Calculated properties

According to GGA-PBEsol, Zr₂CaSrN₄ (P4mm) (remark: without LO-TO splitting) has an ω_max(Γ) of 736 cm-1. According to GGA-PBEsol, Zn₅CaS₄Te₂ (P3m1) has a volume per atom of 23.4 Å³ per atom. At the v2-sregTM level, Ca₂SrO₃ (P3̄m1) (at 6 GPa) shows a calculated Eg^dir of 3.653 eV. At the LDA level, Sn₄AgCo₂ (R3̄m) shows a volume per atom of 18.6 Å³ per atom. According to PET-MAD-S 1.6 (machine-learned potential), InHgPSe (R3m) has a stiffness matrix element C44 of 19.01 GPa, an isotropic Poisson ratio (VRH) of 0.327, a longitudinal acoustic velocity (polycrystalline average) of 3.665 km/s, an aggregate shear-wave velocity VS of 1.857 km/s and a θD^el of 205.7 K. According to LDA, Ti₂B (R3̄m) has a DOS within ~0.2 eV of EF of 0.987 states/eV per atom and an avg. Fermi velocity vF of 2.231 10⁵ m/s. According to optB88-vdW, Al3N2P (P3m1) has a DOS within ~0.4 eV of EF of 0.047 states/eV per atom. At the optB86b-vdW level, RhCoBaGe₂ (I4̄m2) shows a formation enthalpy of -0.58 eV atom⁻¹.